First-principles data

compound & case & functional & remark & result \\
\hline
amorphous In-Ga oxide (In:Ga = 3:1) & In atom (with a share of the trapped electrons; neighbours O at 2.06, 2.10, 2.24 and 2.32 Å; nearest metal In at 2.66 Å; 5.21 Å from the defect) at interstitial H (charge -1; as a hydroxyl; nearest metals In at 2.5 Å, In at 2.5 Å, In at 2.8 Å, In at 3.0 Å and In at 3.3 Å) & HSE06 ΔSCF on r²SCAN geometries & not checked against measurements; a learned potential made the glass; it may ionize in a larger cell; metals trap two of the electrons, and in HSE06 such forms are almost never as stable as charge +1; includes a lasting rearrangement of the glass; without the cell's charged background, about 0.2 eV higher per unit of positive charge & core-level In 3d binding-energy shift (relative to its element's mean in the defect-free film) -0.42 eV \\
amorphous In-Zn oxide (In:Zn = 2:1) & In atom (neighbours O at 2.06, 2.07, 2.13, 2.17 and 2.30 Å; nearest metal In at 3.19 Å; 2.55 Å from the defect) at interstitial H (charge +1; as a hydroxyl; nearest metals In at 2.6 Å, In at 2.6 Å, In at 2.9 Å, In at 3.4 Å and In at 3.5 Å) & LAK ΔSCF on r²SCAN geometries & not checked against measurements; a learned potential made the glass; without the cell's charged background, about 0.2 eV higher per unit of positive charge & core-level In 3d binding-energy shift (relative to its element's mean in the defect-free film) -0.15 eV \\
a-SiO2/a-InGaZnO4 stack (model 2) & In atom (bonded to 4 O at 2.05 to 2.14 Å and 1 Cl at 2.55 Å; bonded to the added Cl; 1.4 Å into the amorphous InGaZnO4 from the interface) at an O vacancy with added Cl (charge +1; 0.4 Å into the amorphous SiO2 from the interface) in a stack & r²SCAN ΔSCF on HSE06 geometries & atoms' shifts narrowly missed their lab check; one small model of the interface; includes a wider rearrangement of the stack & core-level In 3d binding-energy shift (relative to the mean line inside the amorphous InGaZnO4 without the defect) 0.79 eV \\
amorphous In-Ga-Zn-O (In:Ga:Zn = 1:1:2) & In atom (with a share of the trapped electrons; neighbours O at 2.23, 2.23 and 2.33 Å; nearest metal Zn at 2.84 Å; 2.91 Å from the defect) at interstitial H (charge -1; as a hydroxyl; nearest metals Ga at 2.3 Å, Ga at 2.4 Å, In at 2.8 Å, In at 2.8 Å and Zn at 2.9 Å) & HSE06 ΔSCF on r²SCAN geometries & not checked against measurements; a learned potential made the glass; it may ionize in a larger cell; metals trap two of the electrons, and in HSE06 such forms are almost never as stable as charge +1; includes a lasting rearrangement of the glass; without the cell's charged background, about 0.2 eV higher per unit of positive charge & core-level In 3d binding-energy shift (relative to its element's mean in the defect-free film) -0.34 eV \\